{"compound": "α-PtO₂", "space_group": "P-3m1", "method": "DD-PBE0", "calculated lowest direct bandgap [eV]": 3.402}
{"compound": "PtZrS₃Te", "space_group": "P3m1", "system": "-0.5% biaxial strain in the (0001) plane", "method": "rVV10", "remark": "doubtful: the gap is so narrow that the bands may be crossed or inverted", "calculated lowest direct bandgap [eV]": 0.546}
{"compound": "Ba2SrAl2As4", "space_group": "C2/m", "system": "on the lattice of Ba2CaAl2As4", "method": "sX-LDA", "calculated lowest direct bandgap [eV]": 0.496}
{"compound": "calcium magnesium sulfide (Ca₂MgS₃)", "space_group": "P-3m1", "method": "PBE0-1/3", "calculated lowest direct bandgap [eV]": 5.793}
{"compound": "LaHTeSe", "space_group": "Pm", "method": "r2SCAN", "calculated lowest direct bandgap [eV]": 2.111}
{"compound": "MoInO₄F", "space_group": "C2/m", "method": "DD-r2SCANH", "calculated lowest direct bandgap [eV]": 7.484}
{"compound": "cesium thallium oxide (CsTlO₂)", "space_group": "R-3m", "method": "HSE06", "calculated lowest direct bandgap [eV]": 2.281}
{"compound": "rubidium sodium zinc phosphide (RbNaZn₂P₂)", "space_group": "P4mm", "method": "PBEsol", "calculated lowest direct bandgap [eV]": 0.610}
{"compound": "Cd2Zn3Se3TeS", "space_group": "Cm", "system": "on the lattice of Mg2Zn3Se3TeS", "method": "r2SCAN", "calculated lowest direct bandgap [eV]": 1.118}
{"compound": "BiNO₂F₆", "space_group": "Cmmm", "method": "rSCAN", "calculated lowest direct bandgap [eV]": 3.993}
{"compound": "Rb3TlCl4", "space_group": "I4/mmm", "system": "-3% biaxial strain in the (100) plane", "method": "HSE06", "calculated lowest direct bandgap [eV]": 4.628}
{"compound": "WNa₃O₃F₃", "space_group": "R3", "system": "+1.2% uniaxial strain along [0001]", "method": "LDA", "calculated lowest direct bandgap [eV]": 4.724}
{"compound": "cadmium tin iodide (CdSn₂I₆)", "space_group": "C2/m", "system": "+0.5% uniaxial strain along [100]", "method": "r2SCAN+rVV10", "calculated lowest direct bandgap [eV]": 2.181}
{"compound": "ScGaAl2N4", "space_group": "Cmmm", "system": "-1.2% uniaxial strain along [100]", "method": "HSE06", "calculated lowest direct bandgap [eV]": 3.620}
{"compound": "strontium magnesium oxide (Sr₅MgO₆)", "space_group": "C2/m", "system": "+3% biaxial strain in the (100) plane, other dimensions held", "method": "MVS", "calculated lowest direct bandgap [eV]": 4.145}
{"compound": "calcium silver indium telluride (Ca₂AgInTe₄)", "space_group": "I-42m", "method": "DD-r2SCANH", "calculated lowest direct bandgap [eV]": 2.555}